crystal & case & theory & lowest Wiberg bond order from Ni to the ligand's carboxyl O & highest Wiberg bond order from Ni to the ligand's carboxyl O & Wiberg bond order from Ni to the ligand's amine N & lowest Wiberg bond order from Ni to water & highest Wiberg bond order from Ni to water \\
\hline
[Ni(C6H6NO6)(H2O)2]− in water & octahedral, triplet, ligand bound by 1 amine N and 3 carboxyl O; ligand, in any protonation state: nitrilotriacetate & ωB97M-V/SMD//B3LYP-D4 with no outer waters & 0.18 & 0.20 & 0.19 & 0.14 & 0.15 \\